DFT results

Q: What does DFT-PBEsol give for Ga2AlSb3 in C2221?
A: The min. optical phonon freq. at Γ (imag. as negative) is 50.33 cm^-1, the Tr(κL)/3 at room temperature is 28.33 W m-1 K-1 and the lattice thermal conductivity (κxx + κyy + κzz)/3 at room temperature with one isotope per element is 28.92 W m-1 K-1.

Task: estimate the DFT-r2SCAN result for Zn2GaAl2 in I4/mmm.
Answer: D(E) averaged from about 0.2 eV below to about 0.2 eV above EF 0.286 states/eV per atom, unscreened plasma energy averaged over polarisation directions 8.325 eV, bare in-plane plasma frequency ωp,ab 9.225 eV, c-axis unscreened plasma energy 6.145 eV, bulk resistivity × MFP, directional mean 9.613 10⁻¹⁶ Ω m² and ρ0λ within the basal plane 8.017 10⁻¹⁶ Ω m²